{"formula": "Mo3W2", "sg": "Fmmm", "xc": "DFT-r2SCAN", "lattice parameter along the a axis [Å]": 4.462, "b-axis length [Å]": 4.468, "unit cell dimension c [Å]": 15.80, "ρ_calc [g/cm3]": 13.82, "nearest-neighbor distance averaged over all atoms [Å]": 2.734, "average distance from W to its 8 nearest neighbors [Å]": 2.735}
{"formula": "LuScIn2N4", "sg": "Cmmm", "xc": "DFT-r2SCAN", "formation enthalpy [eV/atom]": -0.98}